{"formula": "atomic Ru adsorbed on Ru/Si-terminated CsCl-type RuSi(110)", "xc": "rev-vdW-DF2", "nearest surface Si distance from adsorbate Ru [Å]": 2.26, "shortest Ru(adsorbate)–Ru(surface) bond length [Å]": 2.63}